DFT results

When monoclinic scandium nickel indium silicide Sc4Ni2InSi4 in C2/m is calculated with anisotropic Eliashberg theory in PBEsol, the T_c obtained by solving the anisotropic Eliashberg equations is 0.0 K.
We ran anisotropic Eliashberg theory in PBEsol on B2 YCd in Pm-3m and found that its T_c obtained by solving the anisotropic Eliashberg equations is 0.4 K.
We ran anisotropic Eliashberg theory in PBEsol on orthorhombic Ti4SiN2 in Cmcm and found that its T_c obtained by solving the anisotropic Eliashberg equations is 0.3 K.
We ran anisotropic Eliashberg theory in PBEsol on rhombohedral InSb2Te4 in R-3m and found that its T_c obtained by solving the anisotropic Eliashberg equations is 5.0 K.
When trigonal calcium aluminum silicide Ca3Al4Si6 in P-3m1 is calculated with anisotropic Eliashberg theory in PBEsol, the T_c obtained by solving the anisotropic Eliashberg equations is 0.6 K.
We ran anisotropic Eliashberg theory in PBEsol on Sr2Ag5Ga5 in Pmmm and found that its T_c obtained by solving the anisotropic Eliashberg equations is 2.1 K.
When Ho3N2Se in P63/mmc is calculated with anisotropic Eliashberg theory in PBEsol, the T_c obtained by solving the anisotropic Eliashberg equations is 0.0 K.
We ran anisotropic Eliashberg theory in PBEsol on orthorhombic niobium gallium carbide Nb6GaC4 in Cmcm and found that its T_c obtained by solving the anisotropic Eliashberg equations is 1.6 K.
When cubic Sm-Rh-In compound Sm4RhIn in F-43m is calculated with anisotropic Eliashberg theory in PBEsol, the T_c obtained by solving the anisotropic Eliashberg equations is 0.4 K.
When tetragonal Ca-Dy-Zn compound CaDy4Zn5 in P4/mmm is calculated with anisotropic Eliashberg theory in PBEsol, the T_c obtained by solving the anisotropic Eliashberg equations is 2.9 K.
When rhombohedral Ti4CN3 in R-3m is calculated with anisotropic Eliashberg theory in PBEsol, the T_c obtained by solving the anisotropic Eliashberg equations is 4.4 K.
When tetragonal titanium vanadium nitride TiVN in P4/nmm is calculated with anisotropic Eliashberg theory in PBEsol, the T_c obtained by solving the anisotropic Eliashberg equations is 1.7 K.
We ran anisotropic Eliashberg theory in PBEsol on AlB2-type scandium diboride and found that its T_c obtained by solving the anisotropic Eliashberg equations is 0.0 K.
When CaPd4P2 in P42/mnm is calculated with anisotropic Eliashberg theory in PBEsol, the T_c obtained by solving the anisotropic Eliashberg equations is 1.0 K.
We ran anisotropic Eliashberg theory in PBEsol on monoclinic barium tin nitride Ba3Sn2N2 in P2_1/m and found that its T_c obtained by solving the anisotropic Eliashberg equations is 0.6 K.
We ran anisotropic Eliashberg theory in PBEsol on hexagonal indium titanium nitride InTi3N2 in P6_3/mmc and found that its T_c obtained by solving the anisotropic Eliashberg equations is 3.8 K.